Calculated properties

1. tetragonal TiTaC₂ (space group P4/mmm, No. 123): revPBE C13 115.0 GPa, C33 627.9 GPa, C44 194.6 GPa, ν_H 0.199, speed of sound (longitudinal, polycrystalline) 7.701 km/s, transverse acoustic velocity v_T in polycrystalline form 4.721 km/s
2. tetragonal ordered Sc₀.₅In₀.₅N (space group P4/mmm, No. 123): LDA C13 136.3 GPa, C33 339.3 GPa, C44 134.6 GPa
3. trigonal Sc₂Ge₂Te₅ (space group P3̄m1, No. 164): LDA C13 21.79 GPa, C33 61.80 GPa, C44 19.98 GPa
4. rhombohedral CuZnO₂ (space group R3m, No. 160): GGA-PBE C13 105.0 GPa, C33 178.7 GPa, C44 20.99 GPa, ν_H 0.413, speed of sound (longitudinal, polycrystalline) 5.573 km/s, transverse acoustic velocity v_T in polycrystalline form 2.146 km/s
5. trigonal Ga₂CS (space group P3m1, No. 156): LDA C13 33.06 GPa, C33 178.9 GPa, C44 37.32 GPa, ν_H 0.247, speed of sound (longitudinal, polycrystalline) 6.047 km/s, transverse acoustic velocity v_T in polycrystalline form 3.504 km/s
6. NaGe2 (space group P-3m1): GGA-PBEsol C13 15.50 GPa, C33 32.30 GPa, C44 10.27 GPa, ν_H 0.274, speed of sound (longitudinal, polycrystalline) 3.699 km/s, transverse acoustic velocity v_T in polycrystalline form 2.064 km/s
7. trigonal Al₃PAs₂ (space group P3m1, No. 156): GGA-PBE C13 36.13 GPa, C33 144.3 GPa, C44 37.01 GPa, ν_H 0.257, empirically predicted hardness H_V 6.325 GPa, speed of sound (longitudinal, polycrystalline) 6.327 km/s
8. ZrSiC2 (space group P63mc): r²SCAN C13 121.0 GPa, C33 266.1 GPa, C44 23.17 GPa
9. trigonal Mg₄S₂SeTe (space group P3m1, No. 156): GGA-PBE C13 32.45 GPa, C33 68.10 GPa, C44 14.14 GPa, ν_H 0.343, speed of sound (longitudinal, polycrystalline) 4.813 km/s, transverse acoustic velocity v_T in polycrystalline form 2.350 km/s
10. trigonal In₂AlP₂As (space group P3m1, No. 156): GGA-PBE C13 33.00 GPa, C33 123.4 GPa, C44 29.27 GPa, ν_H 0.272, empirically predicted hardness H_V 5.019 GPa, speed of sound (longitudinal, polycrystalline) 4.975 km/s
11. hexagonal ordered Sn₀.₅Si₀.₅C (space group P6₃mc, No. 186): PBE+D3(BJ) C13 51.50 GPa, C33 403.3 GPa, C44 94.31 GPa
12. tetragonal ScGaAl₂N₄ (space group P4mm, No. 99): GGA-PBE C13 147.1 GPa, C33 350.7 GPa, C44 205.2 GPa, ν_H 0.203, speed of sound (longitudinal, polycrystalline) 9.372 km/s, transverse acoustic velocity v_T in polycrystalline form 5.722 km/s
13. rhombohedral TiSn₃S₈ (space group R3̄m, No. 166): LDA C13 24.50 GPa, C33 100.8 GPa, C44 28.19 GPa, ν_H 0.244, speed of sound (longitudinal, polycrystalline) 4.458 km/s, transverse acoustic velocity v_T in polycrystalline form 2.593 km/s
14. GeSi7C8 (space group P3m1): GGA-PBE C13 49.46 GPa, C33 521.6 GPa, C44 152.7 GPa, ν_H 0.163, empirically predicted hardness H_V 27.26 GPa, speed of sound (longitudinal, polycrystalline) 11.25 km/s
15. rhombohedral YAlN₂ (space group R3̄m, No. 166): GGA-PBE C13 86.54 GPa, C33 403.9 GPa, C44 97.81 GPa
16. trigonal AgCuCl₂ (space group P3m1, No. 156): LDA C13 60.18 GPa, C33 108.7 GPa, C44 5.93 GPa